First-principles data

* a-In–Ga–Zn–O with cation ratio In:Ga:Zn = 4:2:3, In atom (bonded to 6 O; 3.96 Å from the defect) at interstitial H (charge +1; as a hydroxyl; nearest metals In at 2.6 Å, In at 2.6 Å, In at 2.7 Å, Ga at 2.8 Å and In at 3.0 Å): r2SCAN (remark: such values missed their lab check, which had only other elements; a learned potential made the glass) quadrupole coupling C_Q of ¹¹⁵In 193 MHz, field-gradient asymmetry η 0.81
* a bilayer of H-MoSTe (Te-Mo-S from the bottom) on WSe2 in AbA CaC stacking, sites lettered from the bottom, anions in capitals, strained to a common lattice: HSE06-D3(BJ) on r2SCAN+rVV10 geometries (remark: not checked against measurements; sensitive to the layer spacing, which this method didn't relax) energy relative to AbA BcB stacking -11.68 meV per unit cell
* methylated amorphous SiO2 (a model of SiOCH), with 2.8 Si-CH3 and 1.4 OH per nm², reaction C10H23OSi* + H* → C10H24OSi at a full inhibitor layer of (dimethylamino)dimethyl(octyl)silane (bound by SiMe2(nOct)(NMe2) + H* → SiC10H23* + C2H7N; 0.7 per nm²), 1.45 nm² cell: rev-vdW-DF2//r2SCAN+rVV10 (remark: r2SCAN+rVV10 missed its lab check on layers' densities and losses; crowded by its periodic images; from a constrained structure, not a true saddle; one patch of a glass that a learned potential made; the products lie above the transition state; the saddle may be that of another motion; the slab may have a lower form) activation barrier 5.22 eV
* adsorbate-free Ru (0001) facet, C atom (bonded to 3 H and S) of intact adsorbed MeSH, coverage 0.99 per nm²: r2SCAN on r2SCAN+rVV10 geometries (remark: at best metastable, as a reacted form is lower) Bader charge of C (ground state) -0.10 e, Bader charge of C (with the core hole, counting its charge) -1.12 e, adsorbate's gain of Bader electrons with the core hole (which overstates the charge transfer) 0.67
* AlClI₂* → AlClI* + I* on Al/Co-terminated CoAl(110): optB88-vdW//rev-vdW-DF2 (remark: the same calculation in rev-vdW-DF2 missed its lab check) energy of the transition state relative to the gas-phase reactant -3.23 eV
* amorphous InGaZnO₄ quenched at 3 K/ps, O atom (neighbours In at 2.19 Å (which has 5 O), In at 2.21 Å (5 O), In at 2.23 Å (5 O), In at 2.32 Å (6 O); 2.64 Å from the defect) at an O vacancy (charge +1; the missing O was bonded to 2 In and 1 Zn; nearest metals Zn at 1.9 Å, In at 2.0 Å, In at 2.0 Å, Ga at 3.3 Å and Zn at 3.6 Å): r2SCAN (remark: not checked against measurements; a learned potential made the glass; this form is never the stable one in HSE06) isotropic ¹⁷O hyperfine coupling -107 MHz, principal ¹⁷O hyperfine value (smallest in size) -93.0 MHz, principal ¹⁷O hyperfine value (middle in size) -94.0 MHz, principal ¹⁷O hyperfine value (largest in size) -134 MHz
* amorphous indium gallium oxide with an atomic In:Ga ratio of 3:1, In atom (bonded to 5 O at 2.07 to 2.29 Å), defect-free, quenched sample 4: r2SCAN (remark: such values missed their lab check, which had only other elements; a learned potential made the glass) quadrupole coupling C_Q of ¹¹⁵In 137 MHz, field-gradient asymmetry η 0.74
* Pb2ZrTiO6 in R3m, P on O's site, on the 9b site with 1 Zr + 1 Ti + 1 Pb neighbours at a mean 2.19 Å: r2SCAN distance from the P atom to its nearest neighbour, O (charge +5) 1.56 Å, displacement of the P atom from the lattice site (charge +5) 1.96 Å, distance from the P atom to its nearest neighbour, O (charge +3) 1.62 Å, displacement of the P atom from the lattice site (charge +3) 1.04 Å, distance from the P atom to its nearest neighbour, Ti (charge -1) 2.30 Å, displacement of the P atom from the lattice site (charge -1) 0.30 Å
* N vacancy near the interface of a Si₃N₄ layer on the polar faces of Al₀.₂₅Ga₀.₇₅N, 1.4 Å into the amorphous Si3N4 from interface 2, the N face, (000-1), of Al0.25Ga0.75N against Si3N4, at a site bonded to 3 Si: HISS (remark: one site in one model; shallow levels aren't counted) stable charge with the Fermi level at the VBM of Al0.25Ga0.75N 1 e, stable charge with the Fermi level at the CBM of Al0.25Ga0.75N -1 e
* reaction Rh(acac)(CO)2* + O* → Rh(CO)2* + CH3C(O)2CHC(CH3)O* on Rh(111) precovered with 5.1 O per nm², 1.57 nm² cell, acac: acetylacetonate: r2SCAN+rVV10//rev-vdW-DF2 (remark: the same calculation in rev-vdW-DF2 missed its lab check on clean surfaces' barriers; the barrier may be too low, as DFT didn't follow the whole path; DFT didn't follow the whole path; the slab's lower magnetic state isn't used) activation barrier from the separately adsorbed reactants 1.71 eV
* 3C-SiC in F-43m, N on C's site next to a vacancy of C, 3C polytype, charge 0, spin 1/2, about Cs symmetry, nucleus: C with 4 Si at 1.87 to 1.90 Å, 1.87 Å from the atom with the most spin, mean of 2 alike: HSE06 isotropic ¹³C hyperfine coupling a 27.3 MHz, axial ¹³C hyperfine coupling b (A∥ = a + 2b) 5.59 MHz, net spin on the atom (in its Voronoi cell) 0.057 electrons, net s spin on the atom (in its PAW sphere) 0.005 electrons, net p spin on the atom (in its PAW sphere) 0.028 electrons
* a-In–Ga–Zn–O with cation ratio In:Ga:Zn = 1:4:1, Ga atom (bonded to 4 O at 1.80 to 2.00 Å), defect-free, quenched sample 2: r2SCAN (remark: such values missed their lab check; a learned potential made the glass; the sign means little, as η is near 1) quadrupole coupling C_Q of ⁷¹Ga -25.4 MHz, field-gradient asymmetry η 0.93
* aqueous [Ir(NH3)2(H2O)4]⁴⁺, octahedral, doublet: B3LYP-D4/C-PCM with 12 explicit outer waters (remark: a ligand is largely a radical, so the oxidation state is only formal) mean bond length from Ir to ammonia 2.061 Å, mean bond length from Ir to water 2.093 Å, number of hydrogen bonds donated to the outer waters 10, number of hydrogen bonds accepted from the outer waters 3
* P substituting for Al at the coincidence interface of Al3Sc(111) with Ti(0001), one solute atom per 0.87 nm², matched at 1:4 surface cells, rotated by 0°, Ti strained by -1.6% and -1.6%: PBEsol (remark: the same calculation in r2SCAN missed its lab check; an idealized interface, with no sites tried inside the Ti; a lower structure may exist; a lower, rearranged form isn't counted; the conductor would break within itself first) Rice-Wang change in the work of separation per solute atom (negative if embrittling) (solute on the Al3Sc fracture surface) -0.22 eV
* reaction 3 Ir(C2H4)2Cp(g) + 10 SiH2I2(g) → Ir3Si5(s) + 3 CpH(g) + 5 SiI4(g) + 6 C2H4(g) + 17/2 H2(g): r2SCAN+rVV10//rev-vdW-DF2 (remark: this method missed its lab check, putting depositions too far uphill) electronic reaction energy -5.72 eV, reaction free energy with each gas at 1 bar (200 °C) -11.18 eV, reaction free energy with each gas at 1 bar (300 °C) -12.23 eV, reaction free energy with each gas at 1 bar (400 °C) -13.28 eV
* Ir in Fm3̄m, cubic, free-standing (110) slab, 0.68 nm thick,, 5 atomic layers, with 9.5 F atoms/nm² adsorbed in an ordered layer on the top face, 300 K, current along [001]: r2SCAN (remark: not checked against measurements; magnetic here, unlike the bulk, perhaps spuriously; functionals differ widely on its moments) ballistic conductance per width 7.71 G₀/nm, ballistic conductance per cross-sectional area 0.877 ×10¹⁵ S/m², ratio to the bulk's ballistic conductance per area 0.434, ratio to the bulk's conductivity (at the same constant relaxation time) 0.204, share of the ballistic conductance in the majority spin channel 49 %, ratio to the clean film's ballistic conductance (along the same crystal direction) 0.675
* adsorbed NbCl₅ on the distorted bare c-TaN(100) surface, coverage 0.65 per nm², intact: r2SCAN+rVV10 (remark: this method missed its lab check; distant slab atoms move, so it may depend on the cell's size; the thin slab distorts; the surface is metastable, as it has a lower form) adsorption energy (negative if bound) -6.52 eV
* YNi₃Ga₂ in P6/mmm, hexagonal, r2SCAN structure: HSE06 product ρλ of resistivity and mean free path (constant mean free path, along a) 40.6 ×10⁻¹⁶ Ω m², product ρλ of resistivity and mean free path (constant mean free path, along c) 6.69 ×10⁻¹⁶ Ω m², product ρλ of resistivity and mean free path (constant mean free path, from the conductivity's mean over directions) 15.1 ×10⁻¹⁶ Ω m²
* antipolar orthorhombic Pbca Hf₀.₅Zr₀.₅O₂ with a titanium cation fraction of 37.5%, stress-free, one quasi-random Ti12Hf10Zr10O64 cell: r2SCAN (remark: not checked against measurements) energy relative to the monoclinic phase 85.9 meV per formula unit
* hydroxylated α-Al₂O₃(0001) surface with 15.3 bridging OH groups per nm², surface O atom (bonded to 2 Al, and to Ti of the adsorbate; accepting an H bond from O; level with the adsorbate-free surface's top heavy atom) beside the adsorbed product of the step O-H* + TiCl4 → O-TiCl3* + HCl, coverage 0.73 per nm²: PBEsol ΔSCF on r2SCAN+rVV10 geometries (remark: its lab check passed, but had no case like this; the product may have lower forms) core-level O 1s binding energy (from the vacuum level of the adsorbate-free surface, calibrated to one measured line) 534.35 eV, core-level O 1s binding-energy shift (relative to the substrate's own line) 0.00 eV
* aqueous cleavage of the Si-Si bond of Si(SiH3)(CH3)(OH)-SiH3 (a cluster model of silicon with carbon) by water, 3 further explicit waters, in pure water, direct path with no adduct: r2SCAN-D4/SMD//B3LYP-D4 (remark: this method missed its lab check; the change with temperature is unreliable) log10 of the Eyring rate per bond in s⁻¹ (80 °C, in pure water) -3.8, log10 of the Eyring rate per bond in s⁻¹ (160 °C, in pure water) -2.3
* solid Ga(hmds)(C7H13N)H2 (C7H13N has SMILES C1CN2CCC1CC2), molecular crystal, space group P21/c, 4 formula units per primitive cell: rev-vdW-DF2 density 1.269 g/cm³, lattice constant along the unique axis 14.575 Å
* β-Si₃N₄(0001) with 6.0 × 10¹⁴ cm⁻² OH and 6.0 × 10¹⁴ cm⁻² NH, HfCl4 adsorbed, 1.50 nm² cell: r2SCAN+rVV10 (remark: not checked against measurements; includes a surface proton's move; the slab has a lower form) molecular adsorption energy (negative if bound) -1.51 eV
* tetragonal (P42/nmc) Hf0.5Zr0.5O2 with C on 3.12% of the cation sites, stress-free, one quasi-random Zr16Hf15CO64 cell: r2SCAN (remark: not checked against measurements; the tetragonal cell is distorted, and is tetragonal only on average) theoretical band gap (counting any defect levels) 4.6 eV
* niobium atom replacing zirconium in a free-standing 1T-ZrS₂ monolayer: HSE06 (remark: such sites, shapes and spins missed their lab check) net spin moment (charge -1) 2 μB, distance from the Nb atom to its nearest neighbour, S (charge -1) 2.54 Å, Bader charge of the Nb atom (charge -1) 1.76 e, net spin moment (charge -2) 3 μB, distance from the Nb atom to its nearest neighbour, S (charge -2) 2.58 Å, Bader charge of the Nb atom (charge -2) 1.62 e
* perovskite CaTiO3 with 1 Ca vacancy and 1 O vacancy in 8 formula units, lowest arrangement found, stress-free, space group Pm, pseudocubic axes a ≤ b ≤ c: LDA (remark: the same calculation in PBEsol on the r2SCAN+rVV10 structure missed its lab check; functionals give different space groups) optical permittivity along a 5.91, optical permittivity along b 5.94, optical permittivity along c 5.74
* trivalent Si center back-bonded to two Si atoms and one O atom near the Si(001)/SiO₂ interface, 1.2 Å into the Si from interface 1, total charge 0, reaction: Si• + HF → Si-F + H: r2SCAN+rVV10 (remark: one path at one site in one model; the released atom ends up bonded, not free; not checked against measurements) reaction energy (final less initial state) -1.04 eV
* an O vacancy with 2 Al in place of Hf and Zr beside it near the interface of orthorhombic Hf0.5Zr0.5O2(100) on amorphous SiO2, 0.3 Å into the orthorhombic Hf0.5Zr0.5O2 from interface 1: HSE06 (remark: one site in one model; one charge is only metastable; this method missed its lab check) transition level above valence band of orthorhombic Hf0.5Zr0.5O2 (0/-1) 5.75 eV
* surface reaction COH_ads → OH_ads + C_ads at the Al/Rh-terminated (110) surface of RhAl: harmonic transition-state theory on rev-vdW-DF2 (remark: this method missed its lab check on barriers) log10 of the forward rate constant in s⁻¹ (200 °C) 2.6, log10 of the forward rate constant in s⁻¹ (300 °C) 4.3, log10 of the forward rate constant in s⁻¹ (400 °C) 5.6, log10 of the backward rate constant in s⁻¹ (300 °C, per site at unit coverages) 6.6
* Mo(321)-mediated conversion of the BOC(CH₃)(CHC(CH₃)(O)) adsorbate to acetylacetonate and B adspecies, acac: acetylacetonate: optB88-vdW//rev-vdW-DF2 (remark: not checked against measurements) reaction energy (each species adsorbed separately) -0.13 eV
* Na adatom on freestanding h-BN (monolayer) with a four-atom pore, made by removing one N and its three neighbours, with all 6 rim atoms replaced by O, where it lands: r2SCAN+rVV10 (remark: this method missed its lab check) distance from the sheet's mid-plane 0.01 Å
* gas-phase dissociative electron attachment e⁻ + SiI(NMe2)3 → Si(NMe2)3⁻ + I: PBE0-D3(BJ)//ωB97X-D3(BJ) (remark: not checked against measurements) thermochemical threshold energy at 0 K 2.66 eV